Within GGA-PBEsol, a (101)-oriented surface of FeHf4Pt (space group P4/mcc) (thickness t = 4.2 Å) is found to have a surface energy of 2.01 J m-2. Within rev-vdW-DF2, the (11-20) surface of Ba2AuO2I (space group R-3m) (8.7 Å film) (remark: doubtful: it includes the strain energy of another functional's geometry) is found to have a surface energy of 0.51 J m-2. Within HSE06 hybrid DFT, Al_{Rh} in fcc Rh (1 in every 27 substituted) is found to have a ΔE_sub of -2.36 eV. A (10-10)-oriented surface of FePt5 (space group P-62m) (thickness t = 16.5 Å) was studied in GGA-PBEsol, where its average DOS within approximately ±0.2 eV of the Fermi level equals 1.237 states/eV per atom, its spin polarization near the Fermi level equals 1.20 % and its maximum local spin moment equals 3.262 Bohr magnetons. Within HSE06 hybrid DFT, neutral C_{i} in AuC2SnZr4 (space group P-6m2) (simulation box of 32 atoms) is found to have an average DOS within approximately ±0.4 eV of the Fermi level of 0.372 states/eV per atom. Sb_{Se} (next to 1 As and 1 Se) in As2Se5 (space group Fdd2) (1 in every 20 substituted) was studied in M08-SO, where its calculated HOMO-LUMO gap equals 3.006 eV. The (001) surface of Zr4In2N (space group I41/amd) (13.8 Å film) was studied in r2SCAN+D3(BJ)-ATM+SOC, where its calculated band-gap energy equals 0.00 eV. The (110) surface of NbMnIrAl (space group F-43m) (4.3 Å film) was studied in PBEsol+SOC, where its surface energy equals 2.41 J m-2. Within r2SCAN+SOC, Ag substituting for Pt in Ti2RhPtCu2Al2 (space group P-4m2) (1 in 4) is found to have a ΔE_sub of 2.41 eV. A (11-20)-oriented surface of BMg (space group R-3m) (thickness t = 4.7 Å) was studied in DFT-LDA (remark: doubtful), where its average DOS within approximately ±0.2 eV of the Fermi level equals 0.460 states/eV per atom. Within HSE06 hybrid DFT, ordered CdS0.4Se0.4Te0.2 (space group Cm) is found to have a formation energy per atom of -0.72 eV/atom. Within PET-OMat-S (machine-learned potential), Hf_{Ca} (7-fold site) in CaGe2 (space group P-3m1) (1 in every 12 substituted) is found to have a ΔE_sub of 1.77 eV. Within vdW-DF-cx, Nb4Pt5 (space group I4/mmm) (remark: doubtful: it includes the strain energy of another functional's geometry) is found to have a formation energy per atom of -0.50 eV/atom. Within DFT-LDA, B_{O} in CIn2OY6 (space group Fm-3m) (1 in every 4 substituted) (remark: doubtful: it includes the strain energy of another functional's geometry) is found to have a ΔE_sub of 7.40 eV. Within rVV10, W_{V} (site 1 of 2) in Sb2Se4V (space group P-1) (1 in every 4 substituted) is found to have a unit cell dimension a of 3.942 angstrom, a b-axis lattice constant of 6.946 angstrom, a unit-cell edge length c of 14.22 angstrom, a ⟨d⟩ from the doped site to its 6 NNs of 2.611 angstrom and a relative variation of the volume per atom of -1.306 %. A (0001)-oriented surface of Cr2Mn (space group P-3m1) (thickness t = 12.2 Å) was studied in BLYP (remark: doubtful), where its electron work function equals 3.71 eV. C7NH3S (space group P1) was studied in r2SCAN+rVV10 (remark: doubtful: it includes the strain energy of another functional's geometry), where its formation energy per atom equals 0.02 eV/atom. Within r2SCAN meta-GGA, Co_{Ni} (site 1 of 2) in G-phase Al16Ni7Ti6 (1 in every 7 substituted) is found to have a unit cell dimension a of 11.72 angstrom, a ⟨d⟩ from the doped site to its 8 NNs of 2.398 angstrom and a relative variation of the volume per atom of -0.356 %. Within r2SCAN meta-GGA, AgCrO8ScW (space group I-4m2) is found to have a volume per atom of 13.2 Å^3/atom. A (10-10)-oriented surface of GaLaPd (space group P-62m) (thickness t = 6.2 Å) was studied in r2SCAN meta-GGA, where its surface energy equals 1.13 J m-2. Within rev-vdW-DF2, neutral Vac_{Hf} (site 2 of 3) in Hf3S4Te2 (space group P3m1) (vs. pure elements, 36 atoms/cell) (remark: doubtful: it includes the strain energy of another functional's geometry) is found to have an E_form of 7.57 eV. Within r2SCAN meta-GGA, Ge_{Sn} (10-fold site) in Au7In6Sn2 (space group R3) (1 in every 4 substituted) is found to have a ΔE_sub of 0.20 eV. Within optB86b-vdW, Rh_{Zr} (8-fold site) in GeO8Zr3 (space group I-42m) (1 in every 6 substituted) (remark: doubtful: it includes the strain energy of another functional's geometry) is found to have a ΔE_sub of 11.29 eV. Zn3GeTe2F6 (space group C2) was studied in GGA-PBEsol, where its bulk modulus K equals 41 GPa. Al2CoFe4 (space group R-3m) was studied in HISS, where its net magnetization equals 1.77 μB per atom. Within HSE06 hybrid DFT, a (11-20)-oriented surface of AuBa2Mg (space group R3m) (thickness t = 14.2 Å) is found to have an electron work function of 2.69 eV. Sr2CdAs2 (space group Cmc21) was studied in HSE06 hybrid DFT, where its calculated band-gap energy equals 1.19 eV. Within r2SCAN meta-GGA, a (11-20)-oriented surface of ClCsO3 (space group R3m) (thickness t = 9.5 Å) is found to have a surface energy of 0.18 J m-2. Within rVV10, a sheet of SSeZr (space group P2/m) (number of layers: 4) is found to have an ionization energy of 5.98 eV. A (010)-oriented surface of BaCu2Te2 (space group Pnma) (thickness t = 8.8 Å) was studied in DFT-LDA (remark: doubtful: it includes the strain energy of another functional's geometry), where its surface energy equals 0.65 J m-2. Within MEAM (force field), a (100)-oriented surface of Co2CrFe (space group I-4m2) (thickness t = 3.5 Å) is found to have a surface energy of 2.00 J m-2. Within r2SCAN+rVV10, N substituting for O (site 1 of 3) in Rb2NaMnO4 (space group P21/m) (1 in 16) is found to have a ΔE_sub of 3.75 eV.